{"formula": "near-interfacial V_O in an amorphous Al2O3/InGa3Zn2O8 bilayer, both layers amorphous", "case": "3.2 Å into the amorphous Al2O3 from interface 1, at a site bonded to 4 Al", "xc": "HISS", "remark": "one site in one model; one charge is only metastable; the same calculation in HSE06 missed its lab check", "(+1/0) charge transition level above the VBM of amorphous InGa3Zn2O8 [eV]": 4.54}
{"formula": "H_i point defect near the interface of a-HfO2 on a-InGa3Zn2O8", "case": "3.8 Å into the amorphous HfO2 from interface 2, bonded to 1 O at charge +1, bonded to 3 Hf at charge -1", "xc": "TASK", "remark": "one site in one model; a metastable level in HSE06; includes a wider rearrangement of the stack; the same calculation in HSE06 missed its lab check", "(0/-1) charge transition level above the VBM of amorphous InGa3Zn2O8 [eV]": 1.07}